Computed values

With DD-r2SCAN, we obtain for Cu on Zn's site next to F on O's site in wurtzite ZnO (P63mc) (in its lowest form at each charge) (remark: not checked against measurements) a transition level above valence band (+1/0) of 2.74 eV, a pressure coefficient of the transition level's height above the valence band (+1/0) of -1 meV/GPa and a pressure coefficient of the transition level's depth below the conduction band (+1/0) of 16 meV/GPa.
With DD-RSH-CAM + a hydrogenic model with r2SCAN's band mass, we obtain for O-site Br (Br<sub>O</sub>) in alpha-SnO (No. 129) (remark: an unsure finite-size correction; the host's gap may be too wide; this method missed its lab check) a transition level above valence band (+1/0) of 0.49 eV and a transition level below conduction band (+1/0) of 0.01 eV.
With HSE06 hybrid DFT, we obtain for Al on In's site next to N on O's site in bixbyite In2O3 (Ia-3) (in its lowest form at each charge) (remark: not checked against measurements) a transition level above valence band (+2/+1) of 1.90 eV, a pressure coefficient of the transition level's height above the valence band (+2/+1) of -44 meV/GPa and a pressure coefficient of the transition level's depth below the conduction band (+2/+1) of 81 meV/GPa.
With r2SCAN+rVV10+SOC, we obtain for V_Se in free-standing monolayer InSe (remark: such values missed their lab check) a transition level above valence band (+2/+1) of -0.32 eV, a transition level below conduction band (+2/+1) of 2.37 eV, a transition level relative to the vacuum level (+2/+1) of -6.56 eV, a transition level above valence band (+1/0) of 0.08 eV, a transition level below conduction band (+1/0) of 1.97 eV and a transition level relative to the vacuum level (+1/0) of -6.16 eV.
Calculations on an extra Mo atom in amorphous SiOₓ with x = 1.5 (mean over cells' lowest sites) with r2SCAN meta-GGA (remark: not checked against measurements; the glass is a bond-switching model) yield a transition level above valence band (+1/0) of 0.49 eV.
With DD-RSH-CAM, we obtain for a P interstitial defect (P<sub>i</sub>) in Ge-I (remark: an unsure finite-size correction; a lower state may be missing; spin-orbit coupling matters here, and is left out; a charge may not be stable; this method missed its lab check) a transition level above valence band (+1/0) of 0.37 eV, a transition level below conduction band (+1/0) of 0.34 eV, a transition level above valence band (0/-1) of 0.48 eV and a transition level below conduction band (0/-1) of 0.23 eV.
Calculations on Si-site Gd (Gd<sub>Si</sub>) in β-Si<sub>3</sub>N<sub>4</sub> with HSE06 hybrid DFT (remark: the host's gap may be too narrow; not checked against measurements; 4f levels left out) yield a transition level above valence band (0/-1) of 1.13 eV and a transition level below conduction band (0/-1) of 4.64 eV.
Calculations on a fluorine–calcium divacancy (V<sub>F</sub>–V<sub>Ca</sub>) in fluorite CaF<sub>2</sub> (in its lowest form at each charge) with DD-r2SCAN (remark: not checked against measurements) yield a transition level above valence band (-1/-2) of 11.3 eV, a pressure coefficient of the transition level's height above the valence band (-1/-2) of 50 meV/GPa and a pressure coefficient of the transition level's depth below the conduction band (-1/-2) of 21 meV/GPa.
Calculations on an O vacancy (V<sub>O</sub>) in monoclinic HfO<sub>2</sub> (in its lowest form at each charge) with DD-r2SCAN (remark: not checked against measurements) yield a transition level above valence band (+2/+1) of 4.03 eV, a pressure coefficient of the transition level's height above the valence band (+2/+1) of -9 meV/GPa and a pressure coefficient of the transition level's depth below the conduction band (+2/+1) of 17 meV/GPa.
Calculations on (O<sub>2</sub>)_Se in free-standing monolayer 2H-MoSe<sub>2</sub> with r2SCAN+rVV10 (remark: such values missed their lab check) yield a transition level above valence band (+1/0) of -0.30 eV, a transition level below conduction band (+1/0) of 1.87 eV, a transition level relative to the vacuum level (+1/0) of -5.88 eV, a transition level above valence band (0/-1) of 1.78 eV, a transition level below conduction band (0/-1) of -0.21 eV and a transition level relative to the vacuum level (0/-1) of -3.80 eV.
With DD-r2SCAN, we obtain for Ga-site Mo (Mo<sub>Ga</sub>) in hexagonal GaN (net spin 1 μB at charge +2 and 2 μB at charge +1) a transition level above valence band (+2/+1) of 1.37 eV and a transition level below conduction band (+2/+1) of 2.32 eV.
With HSE06 hybrid DFT, we obtain for an Au interstitial defect (Au<sub>i</sub>) in cubic Y<sub>2</sub>O<sub>3</sub> (No. 206) (remark: a lower state may be missing; spin-orbit coupling matters here, and is left out; the carriers may be the host's own; less sure for a partly filled d or f shell; a charge may not be stable; the host's gap may be too narrow; this method missed its lab check) a transition level above valence band (+4/+3) of 0.09 eV and a transition level below conduction band (+4/+3) of 5.56 eV.
Calculations on S adsorbed on free-standing single-layer GaS with r2SCAN+rVV10 (remark: the same atoms are lower as another defect; such values missed their lab check) yield a transition level above valence band (+1/0) of -0.11 eV, a transition level below conduction band (+1/0) of 2.91 eV, a transition level relative to the vacuum level (+1/0) of -6.60 eV, a transition level above valence band (0/-1) of 3.00 eV, a transition level below conduction band (0/-1) of -0.20 eV and a transition level relative to the vacuum level (0/-1) of -3.49 eV.
Calculations on a Fe substitutional (Fe<sub>C</sub>) in diamond (C) (net spin 1 μB at charge +1 and 0 μB at charge 0) with HISS (remark: this method missed its lab check) yield a transition level above valence band (+1/0) of 0.63 eV and a transition level below conduction band (+1/0) of 5.39 eV.
Calculations on Zr-site Cu (Cu<sub>Zr</sub>) in tetragonal ZrO<sub>2</sub> with HSE06 hybrid DFT (remark: less sure for a partly filled d or f shell; the host's gap may be too narrow; this method missed its lab check) yield a transition level above valence band (-2/-3) of 3.79 eV and a transition level below conduction band (-2/-3) of 1.94 eV.
Calculations on Cu on Sn's site in rutile SnO2 (P42/mnm) with DD-RSH-CAM (remark: less sure for a partly filled d or f shell; the host's gap may be too wide; this method missed its lab check) yield a transition level above valence band (+1/0) of 1.55 eV, a transition level below conduction band (+1/0) of 2.60 eV, a transition level above valence band (0/-1) of 2.01 eV, a transition level below conduction band (0/-1) of 2.13 eV, a transition level above valence band (-1/-2) of 2.82 eV and a transition level below conduction band (-1/-2) of 1.32 eV.
Calculations on nitrogen incorporated in place of oxygen in an amorphous In-Ga-O network (In-to-Ga ratio of 1 to 1) (at an O site originally bonded to Ga at 1.88 Å, Ga at 1.93 Å, In at 2.17 Å) with r2SCAN meta-GGA (remark: a learned potential made the glass; not checked against measurements, and a related check on crystals missed; one site in one model) yield a transition level above valence band (+1/-1) of 1.29 eV.
With dielectric-dependent range-separated hybrid r2SCAN, we obtain for substitutional H on the Te site in freestanding 2H-MoTe<sub>2</sub> monolayer (remark: such values missed their lab check) a transition level above valence band (+1/0) of 0.58 eV, a transition level below conduction band (+1/0) of 1.33 eV, a transition level relative to the vacuum level (+1/0) of -4.82 eV, a transition level above valence band (0/-1) of 1.25 eV, a transition level below conduction band (0/-1) of 0.65 eV and a transition level relative to the vacuum level (0/-1) of -4.15 eV.
Calculations on interstitially incorporated Cu in H-containing amorphous SiOCN (11% H) (mean over cells' lowest sites) with r2SCAN meta-GGA (remark: not checked against measurements; the glass is a bond-switching model; inside a band) yield a transition level above valence band (+2/+1) of -0.36 eV.
Calculations on interstitial Rh in alpha-Al2O3 (R-3c) (net spin 0 μB at charge +3 and 1 μB at charge +2, in a metastable form at charge +2) with r2SCAN meta-GGA (remark: this method missed its lab check) yield a transition level above valence band (+3/+2) of 2.97 eV and a transition level below conduction band (+3/+2) of 4.18 eV.
Calculations on S on Si's site in diamond cubic Si (Fd-3m) (net spin 0 μB at charge +2 and 1 μB at charge +1) with HSE06 hybrid DFT yield a transition level above valence band (+2/+1) of 0.53 eV and a transition level below conduction band (+2/+1) of 0.61 eV. Experimentally, Si (Fd-3m) has a defect level below the conduction band of 0.3 eV (for S, double donor, first donor level, substitutional site) and a defect level below the conduction band of 0.59 eV (for S, double donor, D+ to D2+, DLTS).
With HSE06 hybrid DFT, we obtain for oxygen interstitial (O_i) in a-In-Ga-Zn-O with In:Ga:Zn = 2:1:2 (mean over sites) (remark: a learned potential made the glass; not checked against measurements, and a related check on crystals missed) a transition level above valence band (0/-2) of 1.57 eV.
With r2SCAN+rVV10 with HSE06 band edges + a hydrogenic model with r2SCAN's band mass, we obtain for Sb on S's site in 2H-WS2 (P63/mmc) (remark: this method missed its lab check) a transition level above valence band (0/-1) of 0.09 eV and a transition level below conduction band (0/-1) of 1.49 eV.
With G₀W₀@r2SCAN + r2SCAN relaxation energies, we obtain for Ga-site As (As<sub>Ga</sub>) in zinc-blende GaP (remark: not converged with the cell's size; not checked against measurements) a transition level above valence band (+2/+1) of 0.74 eV, a transition level above valence band (+1/0) of 1.19 eV and a transition level above valence band (0/-1) of 2.28 eV.